First-principles data

RS-DDH run on VCoGe (F-43m), As substituting for Ge, 1 in 8 finished: calculated gap between the highest occupied and lowest unoccupied levels = 0.000 eV
vdW-DF3-opt2 run on InGa3Al3As7 (Cm), neutral vacancy on the arsenic sublattice (site 3 of 7), 42-atom supercell finished: calculated gap between the highest occupied and lowest unoccupied levels = 0.000 eV
AM05 run on Ruddlesden-Popper K3Ni2F7, substitutional cesium impurity at the potassium site (9-fold site), sublattice concentration 1/6 (remark: not the ground state) finished: calculated gap between the highest occupied and lowest unoccupied levels = 0.152 eV
HSE06 run on ordered In0.5Ga0.5As0.25Sb0.75 (P3m1) finished: calculated gap between the highest occupied and lowest unoccupied levels = 0.000 eV
optB88-vdW run on TiPt3SSe7 (Cm), substitutional antimony impurity at the platinum site (site 3 of 3), sublattice concentration 1/6 finished: calculated gap between the highest occupied and lowest unoccupied levels = 0.000 eV
SOGGA run on AgNi2AsO6 (R3), substitutional zinc impurity at the silver site, sublattice concentration 1/4 finished: calculated gap between the highest occupied and lowest unoccupied levels = 0.000 eV
PBEsol run on B8 magnesium telluride, substitutional tin impurity at the tellurium site, sublattice concentration 1/36 finished: calculated gap between the highest occupied and lowest unoccupied levels = 0.000 eV
r2SCAN run on Ge5Si2 (Cm), neutral vacancy on the germanium sublattice (site 7 of 10), 42-atom supercell (remark: doubtful: the moment doesn't fit the electron count, so bands are partly filled on this k-mesh) finished: calculated gap between the highest occupied and lowest unoccupied levels = 0.000 eV
PBEsol run on Cu2ZnSiS4 (copper zinc silicon sulfide) (Pmn21), substitutional nickel impurity at the copper site, sublattice concentration 1/8 finished: calculated gap between the highest occupied and lowest unoccupied levels = 0.000 eV
GAM run on SnTaO3 (C2) finished: calculated gap between the highest occupied and lowest unoccupied levels = 0.000 eV
PBEsol run on ordered Sn0.1875Si0.8125 (Cm) (remark: doubtful: it relaxed to a cell whose proportions differ from the given one's by over 8%) finished: calculated gap between the highest occupied and lowest unoccupied levels = 0.066 eV
r2SCAN run on InCu3Ga4O8 (Pmm2), neutral O vacancy (site 2 of 4), 32-atom cell finished: calculated gap between the highest occupied and lowest unoccupied levels = 0.000 eV